According to r²SCAN, the (110) surface of epsilon-Ti2N [P42/mnm] has a specific surface energy of 2.52 J m-2.
At the Boltzmann equation in the hybrid HSE06 level, hexagonal Y2O2S [P-3m1] shows a wave-like tunneling fraction of κ_L at 300 K from the Boltzmann transport equation with HSE06 of 0.87 %, a max/min LTC anisotropy at 300 K (DFT-HSE06 + BTE) of 1.44, a HSE06-BTE phonon thermal conductivity at 300 K, minimised over all directions of 11.63 W m⁻¹ K⁻¹, an average frequency-normalised phonon broadening at 300 K at the HSE06 level of 1.1 % and an average lattice thermal conductivity at 300 K from the Boltzmann transport equation (HSE06) of 15.02 W m⁻¹ K⁻¹.